Within HSE06 on r2SCAN geometries, an In atom (bonded to 4 O and 1 H; to 4 O without the defect; 1.85 Å from the defect) at interstitial H (charge -1; as H on metal; nearest metals Zn at 1.7 Å, In at 1.9 Å, Ga at 3.1 Å, Ga at 3.4 Å and Zn at 3.4 Å) in low-density non-crystalline InGaZnO₄ (mass density 5.53 g/cm³) (remark: such values missed their lab check, which had only other elements; a learned potential made the glass; usually not the lowest form at this charge) is found to have a nuclear quadrupole interaction constant C_Q(¹¹⁵In) of 140 MHz.
An In atom (bonded to 6 O; 3.31 Å from the defect) at an O vacancy holding one H (charge +1; as H on metal; the missing O was bonded to 3 In; nearest metals In at 1.9 Å, In at 2.2 Å, In at 2.8 Å, In at 3.3 Å and In at 3.6 Å) in amorphous multicomponent oxide with In, Ga and Zn cations in a mole ratio of 10:1:1 was studied in HSE06 on r2SCAN geometries (remark: such values missed their lab check, which had only other elements; a learned potential made the glass), where its nuclear quadrupole interaction constant C_Q(¹¹⁵In) equals 188 MHz.